Simulation summary

Calculations on Te_Nb in 2H-niobium(IV) selenide (site fraction 1/8) with r2SCAN+D3(BJ) yield a substitution energy of 4.13 eV.

With DFT (r2SCAN), we obtain for Na substituting for Co in L10 CoPt (P4/mmm) (1 in 16) (remark: doubtful: it includes the strain energy of another functional's geometry) a substitution energy of 0.77 eV.

Calculations on Cl substituting for O in Ra2ScPtO6 (Fm-3m) (1 in 24) with DFT (r2SCAN) yield a substitution energy of 1.26 eV.

With hybrid DFT (HSE06), we obtain for Mn_Cu in Sr₂Cu₂SSeF₂ (P4mm) (site fraction 1/8) (remark: doubtful: it includes the strain energy of another functional's geometry) a substitution energy of 0.93 eV.

Calculations on Ni_Ga in D03 Fe₃Ga (Fm3̄m) (site fraction 1/8) with DFT-PBEsol yield a substitution energy of 0.94 eV.

With PET-OMat-S (machine-learned potential), we obtain for Ga_Ti in ZrTiTe₄ (P2/m) (site fraction 1/4) (remark: doubtful: it includes the strain energy of another functional's geometry) a substitution energy of 2.05 eV.

Calculations on Ir_Au (next to 10 Au and 2 Sn) in ζ′-Au₅Sn (site fraction 1/20) with optB86b-vdW (remark: doubtful: it includes the strain energy of another functional's geometry) yield a substitution energy of 1.02 eV.

Calculations on Ru substituting for Nb in KNbO3 (P4mm) (1 in 8) with PET-OMat-S (machine-learned potential) yield a substitution energy of 6.55 eV.

Calculations on P_N in manganese mononitride (I4/mmm) (site fraction 1/16) with rMS-RPBEl (remark: doubtful: it includes the strain energy of another functional's geometry) yield a substitution energy of 2.12 eV.

With revTPSS, we obtain for O substituting for C in Ta2Mo2CN (P-3m1) (1 in 4) (remark: doubtful: it includes the strain energy of another functional's geometry) a substitution energy of -0.73 eV.

Calculations on Nb_Ge in Ag₂GeTe₃ (Cc) (site fraction 1/6) with DFT (r2SCAN) yield a substitution energy of -0.26 eV.

With DFT (r2SCAN), we obtain for Pd_Au (14-fold site) in LaScAu₄In₂ (R3̄m) (site fraction 1/16) a substitution energy of -0.30 eV.